Calculated properties

- In-Ga-O in the amorphous phase (In:Ga at. ratio 1:2), In atom (neighbours O at 2.03, 2.06, 2.16, 2.22 and 2.25 Å; nearest metal Ga at 3.04 Å; 7.1 Å from the defect) at an O vacancy holding one H (charge 0; as H on metal; the missing O was bonded to 2 In and 2 Ga; nearest metals Ga at 1.7 Å, Ga at 2.3 Å, In at 2.4 Å, In at 2.6 Å and Ga at 3.6 Å): r²SCAN (remark: a learned potential made the glass; it may ionize in a larger cell; this form is never the stable one in HSE06) s-projected atomic spin population (PAW sphere) 0.005 electrons, spin-up minus spin-down p occupancy of the atom's PAW sphere 0.003 electrons, spin-up minus spin-down d occupation in the atom's PAW sphere 0.002 electrons
- amorphous mixed oxide of indium, gallium and zinc in the atomic proportions 1:3:6, In atom (neighbours O at 2.06, 2.09, 2.14, 2.16 and 2.33 Å; nearest metal In at 3.23 Å; 7.03 Å from the defect) at an O vacancy holding one H (charge 0; as H on metal; the missing O was bonded to 2 Ga and 1 Zn; nearest metals Ga at 1.7 Å, Zn at 2.0 Å, Ga at 2.3 Å, Zn at 3.2 Å and Ga at 3.3 Å): LAK on r²SCAN geometries (remark: a learned potential made the glass; this form is never the stable one in HSE06) s-projected atomic spin population (PAW sphere) 0.002 electrons, spin-up minus spin-down p occupancy of the atom's PAW sphere 0.002 electrons, spin-up minus spin-down d occupation in the atom's PAW sphere 0.001 electrons
- Ga-Zn-O in the amorphous phase (Ga:Zn at. ratio 2:1), Ga atom (neighbours O at 1.80, 1.80 and 1.92 Å; nearest metal Ga at 2.80 Å; 1.65 Å from the defect) with the most spin in its sphere at an O vacancy with one H 3.6 Å away (charge 0; as H on metal; the missing O was bonded to 2 Ga and 1 Zn; the metals nearest to the vacant site are Ga at 1.6 Å, Ga at 1.8 Å, Zn at 2.1 Å, Ga at 3.2 Å and Ga at 3.3 Å): HSE06 on r²SCAN geometries (remark: a learned potential made the glass; this form is never the stable one in HSE06) s-projected atomic spin population (PAW sphere) 0.058 electrons, spin-up minus spin-down p occupancy of the atom's PAW sphere 0.099 electrons, spin-up minus spin-down d occupation in the atom's PAW sphere 0.016 electrons
- amorphous mixed oxide of indium, gallium and zinc in the atomic proportions 1:1:2, O atom (neighbours Ga at 1.87 Å (which has 3 O), Ga at 1.88 Å (4 O), In at 2.08 Å (4 O); 3.0 Å from the defect) at an O vacancy holding one H (charge 0; as H on metal; the missing O was bonded to 2 Ga and 1 Zn; nearest metals Ga at 1.5 Å, Zn at 2.0 Å, In at 3.0 Å, Zn at 3.2 Å and Zn at 3.3 Å): HSE06 on r²SCAN geometries (remark: a learned potential made the glass; this form is never the stable one in HSE06) s-projected atomic spin population (PAW sphere) 0.010 electrons, spin-up minus spin-down p occupancy of the atom's PAW sphere 0.043 electrons
- amorphous InGaZnO4, In atom (neighbours O at 2.13, 2.14, 2.15, 2.16 and 2.25 Å; nearest metal In at 3.18 Å; 4.89 Å from the defect) at an O vacancy with one H 2.7 Å away (charge 0; as H on metal; the missing O was bonded to 1 In, 1 Ga and 1 Zn; the metals nearest to the vacant site are In at 2.0 Å, Zn at 2.1 Å, Zn at 2.3 Å, Zn at 3.1 Å and In at 3.2 Å): r²SCAN (remark: a learned potential made the glass; the structure isn't a minimum in HSE06; it may ionize in a larger cell; this form is never the stable one in HSE06) s-projected atomic spin population (PAW sphere) 0.010 electrons, spin-up minus spin-down p occupancy of the atom's PAW sphere 0.003 electrons, spin-up minus spin-down d occupation in the atom's PAW sphere 0.001 electrons
- a-Ga2O3, Ga atom (neighbours O at 1.84, 1.86, 1.86, 1.94 and 2.10 Å; nearest metal Ga at 2.87 Å; 4.7 Å from the defect) at an O vacancy with one H 2.9 Å away (charge 0; as H on metal; the missing O was bonded to 3 Ga; the metals nearest to the vacant site are Ga at 1.4 Å, Ga at 1.8 Å, Ga at 2.6 Å, Ga at 3.4 Å and Ga at 3.5 Å): LAK on r²SCAN geometries (remark: a learned potential made the glass; this form is never the stable one in HSE06) s-projected atomic spin population (PAW sphere) 0.003 electrons, spin-up minus spin-down p occupancy of the atom's PAW sphere 0.004 electrons, spin-up minus spin-down d occupation in the atom's PAW sphere 0.001 electrons